r²SCAN+rVV10 predicts that NiO2 in Pnnm (no spin) has a G of 135 GPa and a Young's modulus E of 342 GPa.
DFT (r2SCAN) predicts that MgPdHg in No. 164 has a G of 18 GPa and a Young's modulus E of 50 GPa.
r²SCAN+U gives β-MnO2 in P42/mnm a G of 119 GPa and a Young's modulus E of 308 GPa.
DFT (r2SCAN) gives Ni2Be12C3 in No. 139 (spin-unpolarized) a G of 173 GPa and a Young's modulus E of 394 GPa.
r²SCAN+rVV10 gives Cs2AgNbSe4 in No. 70 a G of 7 GPa and a Young's modulus E of 18 GPa.
r²SCAN+rVV10 gives Lu8B18O27Cl24 in No. 143 a G of 14 GPa and a Young's modulus E of 36 GPa.
DFT-PBE gives LaRu2Si2 in No. 139 a G of 73.9 GPa and a Young's modulus E of 185 GPa.
DFT-PBE predicts that MnInO3 in No. 194 has a G of 64 GPa and a Young's modulus E of 171 GPa.
DFT (r2SCAN) predicts that PdAg2Bi3 in No. 193 has a G of 12 GPa and a Young's modulus E of 34 GPa.
DFT (r2SCAN) predicts that Cs2TlYF6 in No. 225 has a G of 11 GPa and a Young's modulus E of 31 GPa.
DFT (r2SCAN) gives ScNiSi2 in Cmcm a G of 64 GPa and a Young's modulus E of 168 GPa.
r²SCAN+rVV10 gives Tl4BaTe3 in No. 140 a G of 12 GPa and a Young's modulus E of 32 GPa.